Computed values

r2SCAN ΔSCF on r2SCAN+rVV10 geometries run on clean surface of InGaZnO4 in the amorphous phase, C atom (in C6H16NSi; bonded to 3 H and C; one of 4 alike) of reacted SiH3(NiPr2) (split into C6H16NSi (on Ga and O) and H (on Zn)), θ = 0.86 nm⁻² (remark: its lab check passed, but had no case like this; one small patch, and a learned potential made the glass; other products may be lower) finished: C 1s XPS peak position on a binding-energy scale zeroed at the adsorbate-free surface's vacuum level and calibrated with one measured line = 290.77 eV